Simulation summary

Crystal; Space group; Method; Remark; Result
Li3AgBr3I; Cm; optB88-vdW; doubtful; harmonic average of the effective mass of holes over crystal directions 1.899 m0
BiScKCsTe4; P2/m, No. 10; mBEEF; -; harmonic average of the effective mass of holes over crystal directions 0.767 m0
TiSi3C4; P-4m2, No. 115; PBEsol; -; "harmonic average of the effective mass of holes over crystal directions 0.655 m0; polycrystalline shear modulus in the Voigt-Reuss-Hill approximation 94.48 GPa; E_Hill 245.7 GPa; C11 430.3 GPa; C12 43.21 GPa"
Sc2SrBaS6; Cm, No. 8; r2SCAN; -; harmonic average of the effective mass of holes over crystal directions 1.159 m0
Cd6S2TeSe3; Cm, No. 8; r2SCAN; -; "harmonic average of the effective mass of holes over crystal directions 0.286 m0; polycrystalline shear modulus in the Voigt-Reuss-Hill approximation 15.50 GPa; E_Hill 42.26 GPa; highest zone-center phonon frequency of the computed cell 269.2 cm⁻¹; alloy formation enthalpy from the P3m1 parent compounds Cd3STe2 and Cd3SSe2 5.750 meV per atom; Poisson's ratio (Hill) 0.363"
GeSi9; Imm2; PBEsol; -; "harmonic average of the effective mass of holes over crystal directions 0.207 m0; polycrystalline shear modulus in the Voigt-Reuss-Hill approximation 60.87 GPa; E_Hill 149.4 GPa; Poisson's ratio (Hill) 0.227; calculated Vickers hardness (empirical relation) 9.191 GPa"
Sr2HFCl2; P-4m2; r2SCAN; doubtful; harmonic average of the effective mass of holes over crystal directions 1.938 m0
AuNaK2O; P4/mmm, No. 123; r2SCAN; doubtful; harmonic average of the effective mass of holes over crystal directions 1.702 m0
GeHf2C3; P3m1; LDA; -; harmonic average of the effective mass of holes over crystal directions 1.423 m0
CaK2I3Br; Cm, No. 8; r2SCAN; -; "harmonic average of the effective mass of holes over crystal directions 1.376 m0; highest zone-center phonon frequency of the computed cell 187.2 cm⁻¹; alloy formation enthalpy from the C2/m parent compounds K2CaBr4 and K2CaI4 -0.740 meV per atom"
LiYPtSn; F-43m; r2SCAN-L; -; harmonic average of the effective mass of holes over crystal directions 0.239 m0
Mg4S3O5; R3, No. 146; BLYP; doubtful; harmonic average of the effective mass of holes over crystal directions 2.344 m0
AuRb5O2Te; P4/mmm, No. 123; PBEsol; doubtful; harmonic average of the effective mass of holes over crystal directions 1.949 m0
Pb2Sn2SSe3; R3m, No. 160; r2SCAN; doubtful: the gap is so narrow that the bands may be inverted; harmonic average of the effective mass of holes over crystal directions 0.144 m0
PdRb2AsP; P21/m, No. 11; optB88-vdW; doubtful; harmonic average of the effective mass of holes over crystal directions 0.705 m0
ZnAl2Te4; I-4; PBEsol; -; "harmonic average of the effective mass of holes over crystal directions 0.283 m0; polycrystalline shear modulus in the Voigt-Reuss-Hill approximation 20.92 GPa; E_Hill 52.20 GPa; C11 51.90 GPa; C12 24.18 GPa"
Ta2Ca4O9; P63/m, No. 176; r2SCAN+D3(BJ)-ATM; -; harmonic average of the effective mass of holes over crystal directions 2.968 m0
BaSrSbI; R3m; LDA; -; harmonic average of the effective mass of holes over crystal directions 0.477 m0
SnGaAl3As2Se; Cm, No. 8; PBEsol; -; "harmonic average of the effective mass of holes over crystal directions 0.445 m0; polycrystalline shear modulus in the Voigt-Reuss-Hill approximation 30.92 GPa; E_Hill 78.90 GPa; highest zone-center phonon frequency of the computed cell 351.1 cm⁻¹; alloy formation enthalpy from the I-42m parent compounds Ga4SnAs2Se and Al4SnAs2Se -0.195 meV per atom; Poisson's ratio (Hill) 0.276"
yttrium orthoniobate; I41/amd, No. 141; r2SCAN; -; harmonic average of the effective mass of holes over crystal directions 1.542 m0
Zn2PbCs2Se3S; Cm, No. 8; r2SCAN; -; harmonic average of the effective mass of holes over crystal directions 1.037 m0
SnMg2SiN4; I-42m, No. 121; PBEsol+D3(BJ); -; harmonic average of the effective mass of holes over crystal directions 1.345 m0
AgLi3Br2; I4/mmm, No. 139; r2SCAN; -; harmonic average of the effective mass of holes over crystal directions 0.065 m0
Cs4Br3I; Cmmm, No. 65; r2SCAN+SOC; doubtful; harmonic average of the effective mass of holes over crystal directions 1.966 m0
GaAl2Sc3N6; P3m1, No. 156; OFR2; -; harmonic average of the effective mass of holes over crystal directions 4.162 m0
Ra2SrWO6; C2/m; TASK; doubtful; harmonic average of the effective mass of holes over crystal directions 7.362 m0
HfPbSe3; P-1, No. 2; optPBE-vdW; doubtful: the gap is so narrow that the bands may be inverted; harmonic average of the effective mass of holes over crystal directions 0.545 m0
CdSrICl3; R3m; optB88-vdW; -; "harmonic average of the effective mass of holes over crystal directions 0.908 m0; polycrystalline shear modulus in the Voigt-Reuss-Hill approximation 6.98 GPa; E_Hill 18.87 GPa; C11 37.92 GPa; C12 22.52 GPa"
Nb2Ca4O9; P63/m, No. 176; r2SCAN; -; harmonic average of the effective mass of holes over crystal directions 2.419 m0
AsSeCl; P3m1; r2SCAN+D3(BJ); -; harmonic average of the effective mass of holes over crystal directions 0.843 m0
CuCoS2; P21/m; LDA+U; doubtful: the gap is so narrow that the bands may be inverted; harmonic average of the effective mass of holes over crystal directions 0.764 m0
TlLiK2I4; P2/m, No. 10; r2SCAN; -; harmonic average of the effective mass of holes over crystal directions 1.069 m0